Simulation summary

Q: What does HSE give for WMn<sub>2</sub>Zn in P4/mmm (remark: doubtful)?
A: The bulk modulus is 107 GPa.

Q: What does PET-OMat-S (machine-learned potential) give for triclinic MnCoCl₃I in P1 (remark: not the ground state)?
A: The wavenumber of the lowest-lying optical phonon at the Brillouin zone centre (negative if imaginary) is 33.11 cm⁻¹.